Task: estimate the LDA result for a (11-20)-oriented LiGaGe surface [No. 186] (8.4 Å film) (remark: doubtful).
Answer: work function φ 3.8 eV